compound; symmetry; case; theory; remark; result
amorphous In-Ga-Zn-O (In:Ga:Zn = 1:3:6); -; O atom (bonded to 1 Ga and 2 Zn at 1.79 to 1.95 Å), pristine, quenched model 1; HSE06 on r2SCAN geometries; "such values missed their lab check; a learned potential made the glass"; electric quadrupole coupling constant C_Q of the O-17 nucleus 5.53 MHz
W(110) (clean surface); -; reaction W(CO)6 → W(CO)5* + CO*, lateral cell area 1.13 nm², under 10 Pa of gas; transition-state theory on r2SCAN+rVV10; "this method missed its lab check on sticking probabilities; a lower path may exist; other bonds change too; the adsorbed molecule has a nearly broken bond"; "Arrhenius activation energy of the reaction from the adsorbed state at 250 °C 0.11 eV; log10 of the forward prefactor in s⁻¹ at 250 °C, with the adsorbed state as the initial state 12.1; log10 of the forward rate constant from the adsorbed state (s⁻¹) at 250 °C 11.1"
gas-phase reaction V(OEt)4 → VH(OEt)3 + MeCHO; -; -; ωB97M(2)//PBE0-D3(BJ); "not checked against measurements; the saddle lies below the separated products"; enthalpy of activation, ΔH‡, at T = 298 K for one step 197.1 kJ/mol
the gas-phase dissociative electron attachment e⁻ + GaHCl → GaCl⁻ + H; -; -; r2SCAN-D4//ωB97X-D3(BJ); not checked against measurements; thermochemical threshold at 0 K 0.80 eV
cubic Cu; Fm-3m, #225; stretched along [111] with all other stress components relaxed to a constant 2 GPa hydrostatic tension, stress and strain in excess of their hydrostatic values; DFT-r2SCAN; past the first instability in r2SCAN; "volume change at 12.5% tensile strain 7.9 %; volume change at 15% tensile strain 9.7 %; volume change at 15.6% tensile strain 10.1 %; volume change at 16.2% tensile strain 10.6 %; volume change at 17.5% tensile strain 11.5 %; volume change at 20% tensile strain 13.4 %"
monoclinic WO3; P2_1/c, #14; Y incorporated on the W sublattice; DFT-r2SCAN; this charge state isn't settled; "d_NN(Y–O) at q = -1 2.11 Å; off-centre displacement of the Y atom at charge -1 0.17 Å; d_NN(Y–O) at q = -3 2.13 Å; off-centre displacement of the Y atom at charge -3 0.07 Å"
tetragonal Cs5Hg19; I4/m, #87; r2SCAN-relaxed structure; r2SCAN + Boltzmann transport with a constant relaxation time; this method missed its lab check on Hall coefficients for a constant mean free path; "ordinary Hall effect (OHE) coefficient in a weak a-axis magnetic field at 295 K (negative for electrons) -33.7 ×10⁻¹⁰ m³/C; low-field ordinary Hall coefficient R_H at 295 K for B ∥ c -17.5 ×10⁻¹⁰ m³/C; orientation-averaged normal Hall coefficient at 295 K (low field, negative for n-type conduction) -28.3 ×10⁻¹⁰ m³/C"
cubic InSb; F-43m, #216; intrinsic stacking fault (ISF) on (111), ε_∥ = +2% (biaxial, in-plane, tension positive); LDA on r2SCAN geometries; not checked against measurements; planar fault energy 45.6 mJ/m²
amorphous Al2O3 surface with an OH density of 7.2 nm⁻²; -; "H2 adsorbed on a full inhibitor layer of pivalic acid (bound by tBuCOOH + OH* → C5H9O2* + H2O; 3.6 per nm²), 1.11 nm² supercell"; r2SCAN+rVV10; "one patch of a glass that a learned potential made; the slab has a lower form"; "minimum H(molecule)–C(surface) distance 2.97 Å; Q_Bader(adsorbate) 0.00 e"
reaction Mo(CH2CHCH2)4(g) + NH3(g) → Mo(s) + 11/3 CH3CHCH2(g) + HCN(g); -; -; ωB97M(2) with measured sublimation enthalpies; the same calculation in ωB97M-V missed its lab check; reaction enthalpy at 298 K -0.44 eV
reaction Ti(N(CH3)2)2(NH)* + H* → Ti(N(CH3)2)(NH)* + HN(CH3)2* on N/Ti-terminated TiN(100); -; -; RPBE//rev-vdW-DF2; this method puts whole depositions too far uphill; reaction energy with each species adsorbed separately 0.51 eV
wurtzite AlN; P63mc; -; r2SCAN + 3- and 4-phonon and isotope scattering; not checked against measurements; "average scattering rate τ⁻¹ of 2 THz phonons at 300 K 3.3 ns⁻¹; average scattering rate τ⁻¹ of 3 THz phonons at 300 K 7.0 ns⁻¹; average scattering rate τ⁻¹ of 4 THz phonons at 300 K 13 ns⁻¹; average scattering rate τ⁻¹ of 6 THz phonons at 300 K 32 ns⁻¹; average scattering rate τ⁻¹ of 8 THz phonons at 300 K 63 ns⁻¹; average scattering rate τ⁻¹ of 12 THz phonons at 300 K 150 ns⁻¹"
amorphous InGaZnO4 (cooled at 3 K/ps); -; "O atom (of a hydroxyl; neighbours Ga at 1.97 Å (which has 4 O), In at 2.23 Å (5 O), In at 2.58 Å (6 O); H at 0.993 Å; 0.99 Å from the defect) at interstitial H (charge -1; as a hydroxyl; nearest metals Ga at 2.3 Å, Ga at 2.5 Å, In at 2.7 Å, In at 2.9 Å and Ga at 2.9 Å)"; HSE06 ΔSCF on r2SCAN geometries; "a learned potential made the glass; it may ionize in a larger cell; metals trap two of the electrons, and in HSE06 such forms are almost never as stable as charge +1; includes a lasting rearrangement of the glass; without the cell's charged background, about 0.2 eV higher per unit of positive charge"; ΔBE(O 1s) relative to the O mean in the defect-free film 1.53 eV
ZnO; -; Sb incorporated on the Zn sublattice, global-minimum configuration found for each charge state; DD-r2SCAN; not checked against measurements; "algebraically smallest eigenvalue of P_ij, the elastic dipole tensor, in the +3 charge state with E_F at the valence-band edge (positive if the crystal expands) 13.3 eV; intermediate principal double-force moment of the defect (elastic dipole, positive = expansive), charge +3, Fermi level at the top of the valence band 21.5 eV; maximum eigenvalue of the elastic dipole tensor P_ij for q = +3 and E_F = E_VBM (positive = expansive) 21.5 eV"
amorphous Si2N2O with 1.7 NH2, 3.4 OH and 3.4 NH per nm²; -; reaction O-H* + Ru(tmm)(CO)3 → O-Ru(CO)3(tmm·H)* (Ru(tmm)(CO)3 = tricarbonyl(trimethylenemethane)ruthenium), 1.18 nm² cell; ωB97M-V//r2SCAN+rVV10; "not checked against measurements; its edge-sharing tetrahedra may be unusually reactive; one patch of a glass that a learned potential made; the slab has a lower form"; ΔE, separated reactants → adsorbed products -0.61 eV
pristine (001) facet of C54-type TiSi2; -; "surface Ti atom (bonded to 8 Si, and to N of the adsorbate; 0.1 Å below the adsorbate-free surface's top heavy atom) beside adsorbed atomic N, adsorbed at an areal density of 0.64/nm²"; r2SCAN on r2SCAN+rVV10 geometries; "the thin slab distorts; the surface is metastable, as it has a lower form"; "ground-state partial charge on Ti from Bader analysis 1.26 e; Bader charge of Ti with the core hole (hole charge included) 0.86 e"
aqueous half-reaction [Cu(NH2OH)(H2O)5]²⁺ + e⁻ ⇌ [Cu(NH2OH)(H2O)3]⁺ + 2 H2O; -; ligand, in any protonation state: hydroxylamine; ωB97M-V/C-PCM//B3LYP-D4 with no outer waters and a literature proton hydration energy; the same calculation in ωB97M-V/SMD missed its lab check; standard reduction potential on the SHE scale 0.92 V
the aqueous cleavage of the Si-N bond of Si(NH2)3-NHSi(OH)3 (a cluster model of silicon nitride) by H3PO4; -; 3 further explicit waters, etchant at 1 mol/L, associative path; ωB97M-V/C-PCM//B3LYP-D4; this method missed its lab check; "Gibbs free energy of the reactant complex relative to the separated reactants at 25 °C -19.5 kJ/mol; G_rel of the Si–O bond-forming, H-transfer transition state TS1 (25 °C, zero at separated reactants) 1.4 kJ/mol; free energy of intermediate 1 (adduct) at 25 °C with respect to the separated reactants -80.4 kJ/mol; Gibbs free energy of the second transition state (H transfer) relative to the separated reactants at 25 °C -16.8 kJ/mol; ΔG of the second intermediate vs. separated reactants (adduct, 25 °C) -32.9 kJ/mol; G(INT3, adduct) − G(separated reactants) at 25 °C -49.9 kJ/mol"
hydrogen interstitial near the interface between monoclinic HfO2(001) and amorphous SiO2; -; distance to interface 1 = 6.3 Å, in a-SiO2, CN(O) = 1 at q = +1, CN(Si) = 1 at q = -1; DFT-HSE06; "one site in one model; a metastable level; its depth differs with its charge; this method missed its lab check"; "0/-1 transition energy with respect to the valence-band top of monoclinic HfO2 3.30 eV; E_CBM(monoclinic HfO2) − ε(0/-1) 2.38 eV; E(0/-1) − E_V, with E_V of amorphous SiO2 3.86 eV; thermodynamic transition level (0/-1), energy below the conduction band minimum of amorphous SiO2 3.61 eV"
unsupported (-101) nanosheet comprising 8 cationic layers of m-Hf0.5Zr0.5O2 (P21/c); -; alternating Hf/Zr planes, under +3% in-plane biaxial strain, no adsorbates; r2SCAN+rVV10; "not checked against measurements; the k-mesh can miss a band edge"; "ionization energy averaged over both surfaces 6.54 eV; electron affinity averaged over both surfaces 2.01 eV; calculated E_g (counting any surface states) 4.53 eV"
dissociation of adsorbed Al(CH3)3 into adsorbed Al(CH3)2 and CH3 on Cl-precovered, Al-terminated θ-CuAl2(001) (5.5 Cl/nm²); -; surface cell area 1.46 nm²; harmonic transition-state theory on RPBE//rev-vdW-DF2; "the surface itself rearranges; the layer rearranges into a higher form than its reference, and a lower one may exist; may be too fast, as any rise to the separated fragments isn't counted"; "log10 of the forward rate constant in s⁻¹ at 200 °C 2.0; log10 of the forward rate constant in s⁻¹ at 300 °C 3.7; log10 of the forward rate constant in s⁻¹ at 400 °C 4.8; log10 of the reactive uptake coefficient at 300 °C, excluding site blocking by the layer -15.8"
monoanion [VCl6]⁻ in water solution; -; octahedrally coordinated, singlet spin state; B3LYP-D4/C-PCM with no outer waters; -; "zero-point energy 18.5 kJ/mol; harmonic wavenumber of the symmetric V–ligand stretch 340 1/cm; CN of V 6"
MgO; -; O self-interstitial, global-minimum configuration found for each charge state; DD-r2SCAN; not checked against measurements; "V_rel (q = -2, E_F = VBM) 28.0 Å^3; relaxation volume of the defect with charge -2, electron chemical potential at the CBM 7.2 Å^3; formation energy shift per percent of tensile biaxial (001) strain, q = -2, at E_F = E_V -442 meV/%; first derivative of the defect formation energy with respect to tensile strain, [110] uniaxial stress, q = -2, Fermi level pinned at the top of the valence band -207 meV/%"
gaseous H2O2; -; name: hydrogen peroxide; B2GP-PLYP-D3(BJ)//ωB97X-D3(BJ); not checked against measurements; adiabatic electron affinity including structural rearrangement of the anion 1.26 eV